DFT results

When the reaction O-H* + HfCp(NMe2)3 → O-Hf(C5H5)(NMe2)2* + HNMe2 (HfCp(NMe2)3 = (cyclopentadienyl)tris(dimethylamido)hafnium) at a full inhibitor layer of butyl(dimethylamino)dimethylsilane (bound by SiMe2(nBu)(NMe2) + H* → SiC6H15* + C2H7N; 2.5 per nm²), less one molecule per cell, on a-HfO2 (6.7 OH/nm²) (1.19 nm² periodic slab, gas held at 10 Pa) is calculated with transition-state theory on ωB97M-V//r²SCAN+rVV10 (remark: not checked against measurements; one patch of a glass that a learned potential made; with estimated vibrations), the Arrhenius activation energy referenced to the adsorbed state at 250 °C is 0.82 eV, the log10 of the rate constant from the adsorbed state in s⁻¹ at 250 °C is 1.4, the common logarithm of the rate coefficient for the reverse process (per second) at 250 °C is 7.2 and the lg of the reactive collision probability at the surface at 250 °C is -8.2.
We ran r²SCAN+rVV10 on SiH2(NMe2)2 adsorbed on bare RuAl(110) (coverage 1.00 per nm², intact) (remark: this method missed its lab check; at best metastable, as a reacted form is lower in r2SCAN+rVV10) and found that its adsorption energy, negative when adsorption is favourable is -1.94 eV.
We ran rev-vdW-DF2//r²SCAN+rVV10 on the etch step (*N)2(*NH)Si(NH2) + COF2(g) → (*N)2(*NH)SiF + NH2(COF)(g) (COF2 replacing NH2) on β-Si3N4(0001) surface with 6.0 NH2 and 6.0 NH groups per nm² (A = 1.50 nm² per surface cell) (remark: r2SCAN+rVV10 missed its lab check on barriers; a barrierless path may exist) and found that its intrinsic activation energy (relative to the adsorbed reactant) is 0.58 eV, its TS energy relative to separated reactants is 0.03 eV, its reverse barrier from the adsorbed products is 2.28 eV and its overall barrier including desorption (largest rise from any state to a later one) is 0.64 eV.
When Hf on In's site next to a vacancy of Ga in InGaZnO4 in P2/m (Ga and Zn ordered in rows, charge -1, spin 1/2, on the In site with 6 O at a mean 2.19 Å, about C1 symmetry, nucleus: Zn with 4 O at 1.95 to 2.00 Å, 1.96 Å from the atom with the most spin, the higher in isotropic coupling's size of 2 such) is calculated with DD-PBE0 on HSE06 geometries (remark: the isotropic part lacks core polarization), the a_iso(⁶⁷Zn) is -17.9 MHz and the axial component (A∥ − A_iso)/2 of the ⁶⁷Zn hyperfine tensor is -1.90 MHz.
When the (C_Si + Al_Si) complex in alpha-quartz SiO2 (charge 0, spin 1/2, about C1 symmetry, nucleus: Si with 4 O at 1.60 to 1.66 Å, 1.66 Å from the atom with the most spin) is calculated with PBEsol on HSE06 geometries (remark: the isotropic part lacks core polarization), the ²⁹Si isotropic hyperfine coupling constant is 38.6 MHz and the anisotropic ²⁹Si hyperfine constant b (A∥ = a + 2b) is -0.73 MHz.
We ran r²SCAN+rVV10 on the reaction [C6H5N]H* + Mo(NtBu)2(NMe2)2 → [C6H5N]Mo(NtBu)2(NMe2)* + HNMe2 (Mo(NtBu)2(NMe2)2 = bis(tert-butylimido)bis(dimethylamido)molybdenum) at a full inhibitor layer of aniline (bound by aniline → C6H6N* + ½ H2; 4.5 per nm²), less one molecule per cell, on bare TiN(100) surface (slab cell with a surface area of 1.78 nm²) (remark: an unconfirmed saddle) and found that its TS H···N distance, shorter reacting contact is 1.27 Å, its transition-state H-N distance of the reacting pairs, longer of the two is 1.30 Å, its TS Mo···N distance, shorter reacting contact is 2.12 Å and its transition-state Mo-N distance of the reacting pairs, longer of the two is 3.95 Å.
We ran harmonic transition-state theory on RPBE//rev-vdW-DF2 on the dissociation step *Rh(CH2CHCH2)3 → *Rh(CH2CHCH2)2 + *CH2CHCH2 on the (111) facet of Rh (remark: it probably has a faster way to split; the saddle is mainly another motion than the bond's breaking) and found that its 300 °C reverse rate constant per site at unit coverages, log10(k/s⁻¹) is -7.3 and its log10 of the fraction of gas-phase collisions with the surface that lead to reaction at 300 °C is -11.6.
We ran harmonic free energies on RPBE//rev-vdW-DF2 on an overlayer of Cl atoms on the mixed Si/Ti termination of C54-type TiSi2(131) (axes chosen so that a < b < c) (lateral cell area: 1.11 nm²) (remark: not checked against measurements; rough, and ignores reactions; a lower bound, as no denser layer was counted) and found that its thermodynamic equilibrium coverage (T = 300 °C, p = 10 Pa Cl2) is 7.2 per nm² and its thermodynamic equilibrium coverage (T = 400 °C, p = 10 Pa Cl2) is 6.3 per nm².